Ba3Sr2Ca4 (space group C2/m) by r²SCAN → shear modulus μ 6.9 GPa, elastic modulus (E) 17.5 GPa, Poisson ratio 0.26, volumetric mass density 2.57 g/cc, bulk modulus (K) 12.0 GPa, universal anisotropy 1.4
ZrGeSe3S (space group Cmc21) by r2SCAN+rVV10 → shear modulus μ 21.3 GPa, elastic modulus (E) 52.1 GPa, Poisson ratio 0.22, volumetric mass density 4.99 g/cc, bulk modulus (K) 27.3 GPa, universal anisotropy 1.6
La3Nb2N6 (space group I4/mmm) by r²SCAN → shear modulus μ 83.2 GPa, elastic modulus (E) 214 GPa, Poisson ratio 0.28, volumetric mass density 6.81 g/cc, bulk modulus (K) 165 GPa, universal anisotropy 0.30
Sr3Mg7Pt4 (space group C2/m) by r²SCAN → shear modulus μ 25.3 GPa, elastic modulus (E) 66.1 GPa, Poisson ratio 0.31, volumetric mass density 6.30 g/cc, bulk modulus (K) 56.8 GPa, universal anisotropy 0.41
Zr2Ag3In3 (space group Pmmm) by r²SCAN → shear modulus μ 31.7 GPa, elastic modulus (E) 85.9 GPa, Poisson ratio 0.35, volumetric mass density 8.65 g/cc, bulk modulus (K) 96.8 GPa, universal anisotropy 3.6
BaMgNiH4 (space group P213) by r²SCAN → shear modulus μ 30.2 GPa, elastic modulus (E) 75.4 GPa, Poisson ratio 0.25, volumetric mass density 4.17 g/cc, bulk modulus (K) 50.3 GPa, universal anisotropy 0.02
HfZrBiP (space group P6_3mc) by r²SCAN → shear modulus μ 68.5 GPa, elastic modulus (E) 172 GPa, Poisson ratio 0.25, volumetric mass density 9.78 g/cc, bulk modulus (K) 116 GPa, universal anisotropy 0.60
La2CoGa4Sn2 (space group I4/mmm) by r²SCAN → shear modulus μ 36.1 GPa, elastic modulus (E) 92.4 GPa, Poisson ratio 0.28, volumetric mass density 7.31 g/cc, bulk modulus (K) 70.0 GPa, universal anisotropy 0.12
Ba6Pd2Au (space group C2/m) by r2SCAN+rVV10 → shear modulus μ 6.1 GPa, elastic modulus (E) 15.8 GPa, Poisson ratio 0.30, volumetric mass density 5.03 g/cc, bulk modulus (K) 12.3 GPa, universal anisotropy 0.75
C6H18N2O6S2Zn (space group C2/c) by r2SCAN+rVV10 → shear modulus μ 8.2 GPa, elastic modulus (E) 21.7 GPa, Poisson ratio 0.32, volumetric mass density 1.75 g/cc, bulk modulus (K) 16.4 GPa, universal anisotropy 2.3
NaCdSb (space group Pnma) by r2SCAN+rVV10 → shear modulus μ 17.3 GPa, elastic modulus (E) 45.0 GPa, Poisson ratio 0.30, volumetric mass density 5.39 g/cc, bulk modulus (K) 37.2 GPa, universal anisotropy 0.77
Zr5InSi3 (space group P6_3/mcm) by r²SCAN → shear modulus μ 46.8 GPa, elastic modulus (E) 125 GPa, Poisson ratio 0.33, volumetric mass density 6.29 g/cc, bulk modulus (K) 125 GPa, universal anisotropy 0.33